## LaRuRhAs2 (I-4m2)
HSE06 hybrid DFT results
lowest optical phonon frequency at Γ (imaginary shown as negative): 86.81 1/cm

## Z phase (CrNbN), uniaxially strained by -1% along [001]
HSE06 hybrid DFT results
average DOS within approximately ±0.2 eV of the Fermi level: 0.303 states/eV per atom
elastic strain energy: 1.722 meV per atom
longitudinal stress in uniaxial tension (+) or compression (−): -5.082 GPa